Simulation summary

DFT-r2SCAN gives Al6Cu6Hf (Immm) an EFG Vzz (Hf) of -3.58 ×10²¹ V/m², an asymmetry parameter of the electric field gradient at Hf of 0.19, a Hf quadrupolar coupling magnitude of 292 MHz and a max. NQR freq. (Hf) of 62.3 MHz.